NbO₈SiZr₂ [I4̄] / PBEsol / density: 5.704 g/cm³ / mean distance to the nearest neighbour: 1.856 Å / lattice constant a: 4.919 Å / lattice constant c: 10.38 Å / mean distance from the Nb site to its 4 nearest neighbours: 1.941 Å
CNNbTa [Pm], +1% isotropic strain within the (001) plane / PBEsol / density of states within about 0.2 eV of the Fermi level: 0.543 states/eV per atom / energy relative to the unstrained cell: 4.857 meV/atom / mean in-plane stress, positive in tension: 7.150 GPa
Fe₃GaO₆ [R3], -0.5% isotropic strain within the (0001) plane / MACE-MPA-0 (machine-learned potential) / energy relative to the unstrained cell: 0.499 meV/atom / mean in-plane stress, positive in tension: -1.487 GPa
AgLiMnS₂ [I4̄m2], with the lattice vectors of AgLiZnS₂ / LDA / net magnetic moment: 0.8 μB/atom
AsB3O6 [C2], +2% uniaxial strain along [001] / r2SCAN / lattice constant a: 6.961 Å / lattice constant b: 5.084 Å / lattice constant c: 6.405 Å / density: 3.092 g/cm³ / mean distance to the nearest neighbour: 1.410 Å / shortest distance from As to its first shell of neighbours: 1.768 Å
InBiSb4Se6Te3, sheet, +2.4% biaxial strain in its plane / PBEsol / mean electron effective mass: 0.24 m_e
In2BPSb2 [P3m1] / PBEsol+D3(BJ) / volume: 25 Å³/atom
AlAs₂B [P3m1] / rVV10 (remark: doubtful) / lattice constant c: 12.89 Å
Ga₂InP₃ [P3m1], +1% isotropic strain within the (0001) plane / PBEsol (remark: without LO-TO splitting) / highest zone-center phonon frequency: 365 cm-1
indium phosphide, ultrathin sheet / PBEsol / mean in-plane Young's modulus of the sheet: 19.82 N/m
bismuth [Pmma], relaxed from Pmma / PBEsol / lattice constant a: 6.342 Å / lattice constant b: 3.221 Å / lattice constant c: 3.255 Å / density: 10.44 g/cm³ / mean distance to the nearest neighbour: 3.216 Å / shortest distance from Bi to another atom: 3.216 Å; vs measured: Bi (trigonal, R-3m): density 9.75 g/cm³ (298 K)
Cd₃SSe₂ [I4̄m2] / PBE / volume: 29 Å³/atom